{"formula": "a-ZrO2 with a largely disordered Pb3Pd metal gate, with 7 O/nm² at the interface", "xc": "r2SCAN", "remark": "a learned potential made the glass", "work function Φ of the detached electrode [eV]": 4.447}
{"formula": "crystalline HfAlC2 on amorphous ZrO2 with 2 O/nm² between them", "xc": "r2SCAN", "remark": "a learned potential made the glass", "work function Φ of the detached electrode [eV]": 4.547, "unrelaxed interfacial separation energy per unit area [J m⁻²]": 4.305}